Computed values

## MoS2 (moly disulfide), nanosheet, -0.8% in-plane uniaxial strain perpendicular to the shortest lattice vector
GGA-PBEsol results
calculated smallest direct gap: 1.854 eV

## MnO2 (Fd-3m), -2.25% biaxial strain in the (001) plane
GGA-PBEsol results
density: 4.594 g/cm³
mean distance to the nearest neighbour: 1.887 Å
shortest distance from Mn to its first shell of neighbours: 1.887 Å
longest distance from Mn to its first shell of neighbours: 1.905 Å
strain normal to the (001) plane: 1.994 %
lab value: unstrained MnO2 (pyrolusite, P42/mnm): density = 5.026 g/cm³ (specific gravity)

## tetrataenite (FeNi), under biaxial strain of +1% in the (001) plane
GGA-PBEsol results
remark: doubtful
energy relative to the unstrained cell: 1.410 meV/atom

## ordered AlP0.25As0.75 (Pmm2)
SCAN results
remark: doubtful: it includes the strain energy of another functional's geometry
energy relative to the I-42m order: 0.612 meV/atom

## scandium orthoaluminate perovskite, under biaxial strain of -2.4% in the (001) plane
GGA-PBE results
remark: without LO-TO splitting
highest zone-center phonon frequency: 730 cm⁻¹

## B3N2P (Imm2), +1.6% uniaxial strain along [100]
r²SCAN results
lattice constant a: 2.832 Å
lattice constant b: 8.419 Å
lattice constant c: 3.936 Å
density: 3.235 g/cm³
mean distance to the nearest neighbour: 1.641 Å
shortest distance from N to its first shell of neighbours: 1.590 Å

## CoGe (cobalt monogermanide) (P6_3/mmc)
PET-OMat-S (machine-learned potential) results
bulk modulus: 154 GPa

## Fe5Ni (Cmmm)
EAM (force field) results
shear modulus (Hill average): 76.62 GPa
Young's modulus (Hill average): 203.1 GPa